DFT results

K2TaSnO6 (space group Fm-3m), Ge substituting for Sn, 1 in 4 / DFT-HSE06 / energy of substitution 0.7 eV
In6GaAs6Sb (space group Cm), Si substituting for As (site 2 of 6), 1 in 18 / r2SCAN+D3(BJ) (remark: doubtful) / energy of substitution 1.6 eV
Ba2In3SnZn4 (space group P-4m2), Al replacing Zn (site 2 of 3), 1/16 substitution / DFT-PBEsol / energy of substitution 0.0 eV
Sc6SbS4 (space group P21/m), Bi substituting for Sb, 1 in 4 / DFT-PBEsol / energy of substitution 0.6 eV
S2Ti (space group I41/amd), Sb replacing Ti, 1/8 substitution / DFT-r2SCAN / energy of substitution 4.1 eV
Hg3Te5Zn2 (space group F222), As replacing Te (site 2 of 3), 1/15 substitution / DFT (LDA) / energy of substitution 0.9 eV
AlB6N7 (space group C2), In replacing B (site 3 of 3), 1/24 substitution / MS1 (remark: doubtful: it includes the strain energy of another functional's geometry) / energy of substitution 7.6 eV
W2C (space group P-31m), Sb substituting for W, 1 in 18 / MS0 (remark: doubtful: it includes the strain energy of another functional's geometry) / energy of substitution 3.9 eV